TaFe2Sn (Fm-3m), substitutional antimony impurity at the tin site (Sb_Sn), 1 in 8; MS0 (remark: not the ground state); density of states N(E) averaged over approximately EF ± 0.4 eV 0.863 states/eV per atom; spin polarization around the Fermi energy -5.01 %; total magnetization of the cell 14 μB; maximum atom-resolved spin moment 1.099 μB
Ta2W3C5 (Cm), substitutional molybdenum impurity at the tungsten site (Mo_W) (site 2 of 2), 1 in 9; rev-vdW-DF2; density of states N(E) averaged over approximately EF ± 0.4 eV 0.504 states/eV per atom
CaPt3B (Pm), neutral boron-on-platinum antisite defect (B_Pt) (12-fold site), 30-atom cell; r²SCAN+SOC; density of states N(E) averaged over approximately EF ± 0.4 eV 0.309 states/eV per atom
Y2AgCu4Ga3 (P-4m2), neutral gallium vacancy (V_Ga) (5-fold site), 30-atom cell; r²SCAN; density of states N(E) averaged over approximately EF ± 0.4 eV 0.505 states/eV per atom
Ag2CuSn (P4/mmm), neutral Cu-on-Sn antisite, 32-atom cell; r²SCAN+SOC; density of states N(E) averaged over approximately EF ± 0.4 eV 0.275 states/eV per atom
Sr2Rh4Sn3Bi (P-4m2), neutral tin vacancy (V_Sn) (5-fold site), 30-atom cell; HSE06; density of states N(E) averaged over approximately EF ± 0.4 eV 0.406 states/eV per atom
Co13Ga3 (Amm2), substitutional silicon impurity at the gallium site (Si_Ga) (next to 11 Co and 1 Ga), 1 in 6; r²SCAN; density of states N(E) averaged over approximately EF ± 0.4 eV 0.707 states/eV per atom; spin polarization around the Fermi energy -56.72 %; total magnetization of the cell 41.13 μB; maximum atom-resolved spin moment 1.843 μB
YRhZn (P31m), neutral rhodium-on-yttrium antisite defect (Rh_Y), 27-atom cell; r²SCAN; density of states N(E) averaged over approximately EF ± 0.4 eV 0.461 states/eV per atom
Y8As3Te4S (R-3m), neutral sulfur-on-tellurium antisite defect (S_Te) (site 1 of 2), 32-atom cell; SCAN+rVV10; density of states N(E) averaged over approximately EF ± 0.4 eV 0.367 states/eV per atom
GaAlBi2 (R3m), neutral interstitial hydrogen atom (H_i), 28-atom cell; r²SCAN+SOC; density of states N(E) averaged over approximately EF ± 0.4 eV 0.138 states/eV per atom
La4SnAsS2 (P2/m); PBEsol; density of states N(E) averaged over approximately EF ± 0.4 eV 0.404 states/eV per atom
Pt2B (P63/mmc), Ta substituting for Pt, 1 in 16; PBEsol; density of states N(E) averaged over approximately EF ± 0.4 eV 0.519 states/eV per atom